DFT results

At the MACE-MPA-0 (machine-learned potential) level, InAu<sub>2</sub>SnBi (space group C2/m, no. 12) shows a shear modulus (Hill average) of 8.97 GPa, a Young's modulus (Hill average) of 25.43 GPa, a Poisson's ratio (Hill average) of 0.417, a longitudinal speed of sound in a polycrystal of 2.436 km/s, a transverse speed of sound in a polycrystal of 0.919 km/s and an elastic Debye temperature of 104.6 K.

According to SevenNet-0+D3(BJ) (machine-learned potential), Sc<sub>2</sub>Se<sub>3</sub> (scandium(III) selenide) (space group R-3m, no. 166) has a shear modulus (Hill average) of 17.38 GPa, a Young's modulus (Hill average) of 45.19 GPa, an elastic constant C11 of 79.12 GPa, an elastic constant C12 of 24.11 GPa, an elastic constant C13 of 17.77 GPa and an elastic constant C33 of 64.12 GPa.

According to PET-OMat-S (machine-learned potential), Cs2K2TeSe (space group Imma) has a shear modulus (Hill average) of 4.62 GPa, a Young's modulus (Hill average) of 12.33 GPa, a highest zone-centre vibration of the computed cell of 144.6 cm⁻¹, an energy of mixing from CsKSe and CsKTe in the P4/nmm structure of 7.311 meV/atom, a Poisson's ratio (Hill average) of 0.335 and a longitudinal speed of sound in a polycrystal of 2.352 km/s.

At the SevenNet-0 (machine-learned potential) level, ordered Mg<sub>0.8</sub>Zn<sub>0.2</sub>Y (space group P4/mmm, no. 123) shows a shear modulus (Hill average) of 15.79 GPa, a Young's modulus (Hill average) of 42.56 GPa, an elastic constant C11 of 63.41 GPa, an elastic constant C12 of 38.81 GPa, an elastic constant C13 of 38.77 GPa and an elastic constant C33 of 60.21 GPa.

According to EAM (force field), Ag<sub>5</sub>Al<sub>4</sub> (space group I4/mmm, no. 139) has a shear modulus (Hill average) of 30.84 GPa, a Young's modulus (Hill average) of 84.22 GPa, an elastic constant C11 of 152.8 GPa, an elastic constant C12 of 69.31 GPa, an elastic constant C13 of 91.04 GPa and an elastic constant C33 of 131.5 GPa.

According to PET-OMat-S (machine-learned potential), GeSi3C3Sn (space group Amm2) has a shear modulus (Hill average) of 88.15 GPa, a Young's modulus (Hill average) of 216.1 GPa, a Poisson's ratio (Hill average) of 0.226, a Vickers hardness (empirical estimate) of 13.31 GPa, a longitudinal speed of sound in a polycrystal of 7.411 km/s and a transverse speed of sound in a polycrystal of 4.411 km/s.

At the PET-OMAD-S (machine-learned potential) level, ordered HfSi<sub>0.25</sub>Ge<sub>0.75</sub> (space group Pm-3m, no. 221) shows a shear modulus (Hill average) of 56.98 GPa, a Young's modulus (Hill average) of 148.1 GPa, a highest zone-centre vibration of the computed cell of 331.7 cm⁻¹, an energy of mixing from HfSi and HfGe in the Fm-3m structure of 2.985 meV/atom, a Poisson's ratio (Hill average) of 0.299 and a longitudinal speed of sound in a polycrystal of 4.367 km/s.

At the DFT (PBEsol) level, Mg<sub>3</sub>WO<sub>6</sub> (space group R-3, no. 148) shows a shear modulus (Hill average) of 68.53 GPa, a Young's modulus (Hill average) of 176.8 GPa, an elastic constant C11 of 244.6 GPa and an elastic constant C12 of 96.26 GPa.